| Crystal | Case | Theory | Remark | Change in adsorption energy from the clean surface (positive if weaker) [eV] |
|---|---|---|---|---|
| SiH<sub>3</sub> on Si-terminated tetragonal WSi<sub>2</sub>(112) in the presence of preadsorbed oxygen (12.9 × 10¹⁴ atoms/cm²) | 1.24 nm² cell | optB88-vdW//rev-vdW-DF2 | the same calculation in rev-vdW-DF2 missed its lab check on clean surfaces; the surface itself rearranges; an adsorbed state may be short-lived; may include a further rebuilding of the surface | 0.50 |
| Ru(acac)2(CO)2 adsorbed on Al-terminated RuAl(100) precovered with 14.9 Al per nm² | 1.61 nm² cell, acac: acetylacetonate | r2SCAN+rVV10//rev-vdW-DF2 | the same calculation in rev-vdW-DF2 missed its lab check on clean surfaces; the program warned about an electronic state; an adsorbed state may be short-lived; the layer is metastable; the clean surface was searched harder than the layer; it binds differently on the clean surface | 2.79 |
| Rh(hfac)(CO)2 adsorbed on Rh(211) precovered with 11.2 B per nm² | 1.78 nm² cell, hfac: hexafluoroacetylacetonate | optB88-vdW//rev-vdW-DF2 | the same calculation in rev-vdW-DF2 missed its lab check on clean surfaces; it binds differently on the clean surface | 0.67 |
| CH<sub>3</sub>OH on the (0001) surface of ruthenium precovered with 2.9 CH<sub>2</sub>CHCH<sub>2</sub> species per nm² | 1.02 nm² cell | RPBE//rev-vdW-DF2 | the same calculation in rev-vdW-DF2 missed its lab check on clean surfaces; it binds differently on the clean surface | 0.13 |